* Tl2BeIn4F8 (P-4n2, no. 118), carriers: holes: HSE06 with spin-orbit coupling where it matters, averaged at 300 K mean hole mass in HSE06 1.79 mₑ
* BiOI(001) (P4/nmm)/LaSF(001) (P4/nmm) junction: r²SCAN+rVV10 work of separation 0.451 J/m², shortest distance across 3.55 Å, interface dipole -0.649 eV
* monolayer MoSi2N4 stacked on monolayer WSeS: r²SCAN+rVV10 binding energy 19.4 meV/Å², spacing 3.33 Å, interface dipole -0.120 eV
* Tm(0001) (P6_3/mmc)/CsF(100) (Fm-3m) junction: r²SCAN+rVV10 shortest distance across 2.13 Å, interface dipole 3.19 eV
* Ge0.9375Sn0.0625/Si0.625Ge0.375 on Si0.125Ge0.875(001): HSE06+SOC (remark: a layer has next to no gap) electron barrier from the first layer into the second -0.393 eV, calculated second layer's gap 0.685 eV
* NaCl(100) (Fm-3m)/B6O(0001) (R-3m) junction: r²SCAN+rVV10 work of separation 0.339 J/m², shortest distance across 1.93 Å, interface dipole -2.10 eV
* Fm-3m BaS(100) on Pnma BaCeO3(010): r²SCAN+rVV10 work of separation 1.31 J/m², shortest distance across 2.81 Å, interface dipole 1.16 eV
* BaNbO3(111) (Pm-3m)/AlF3(0001) (R-3c) junction, fit 4: r²SCAN+rVV10 shortest distance across 2.08 Å, interface dipole -1.50 eV
* HfTa3Ni3Al5 (Cm, no. 8): DFT (r2SCAN) volume 15 Å³ per atom
* Pnma TiSi(210) on P42/mnm MgSb2O6(101): r²SCAN+rVV10 (remark: this method failed a lab check: work of separation) work of separation 1.95 J/m²
* GaP1−xSbx (x = 0.8125)–InxAl1−xP (x = 0.25) heterointerface grown on In0.269Ga0.731As(001): HSE06+SOC electron barrier from the first layer into the second -0.402 eV, hole barrier from the first layer into the second 1.45 eV, calculated first layer's gap 0.775 eV, calculated second layer's gap 1.83 eV
* PdSb2(100) (Pa-3)/LiH(100) (Fm-3m) junction: r²SCAN+rVV10 (remark: this method failed a lab check: work of separation) work of separation 0.280 J/m²